First-principles data

monoclinic ordered Hf0.5Zr0.5O2 (P2_1/m) by PBE (remark: doubtful: it includes the strain energy of another functional's geometry) => energy of formation -3.4 eV per atom
orthorhombic InBAlAs3 (Imm2) by LDA (remark: doubtful: it includes the strain energy of another functional's geometry) => energy of formation 0.0 eV per atom
tetragonal ordered Sr0.5Ca0.5RuO3 (I-42m) by r²SCAN (remark: doubtful: it includes the strain energy of another functional's geometry) => energy of formation -2.0 eV per atom
monoclinic HfSnSe4 (P2/m), 2D sheet, layer number N = 1 by LDA (remark: doubtful: it includes the strain energy of another functional's geometry) => energy of formation -0.8 eV per atom
trigonal Zn3SSeTe (P3m1) by PBEsol (remark: doubtful: it includes the strain energy of another functional's geometry) => energy of formation -0.6 eV per atom
ZnRh2O4 (Fd-3m) by r²SCAN (remark: doubtful) => energy of formation -1.2 eV per atom
Al5InAs5P (Cm) by revPBE+D3(BJ) (remark: doubtful: it includes the strain energy of another functional's geometry) => energy of formation -0.3 eV per atom
orthorhombic PtNiAl2 (Pmn2_1) by PBE (remark: doubtful: it includes the strain energy of another functional's geometry) => energy of formation -0.7 eV per atom
monoclinic ordered Ga0.5Al0.5As (Cm) by LDA (remark: doubtful: it includes the strain energy of another functional's geometry) => energy of formation -0.4 eV per atom
trigonal TiO2 (P3_121) by r²SCAN+rVV10 => energy of formation -3.2 eV per atom [experiment: TiO2 (phase not stated): formation enthalpy -939.7 kJ/mol (298.15 K)]
trigonal ordered GaP0.5As0.5 (P3m1) by r²SCAN+SOC (remark: doubtful: it includes the strain energy of another functional's geometry) => energy of formation -0.5 eV per atom
rhombohedral ordered Sn0.5Ge0.25Si0.25 (R3m) by PBEsol => energy of formation 0.2 eV per atom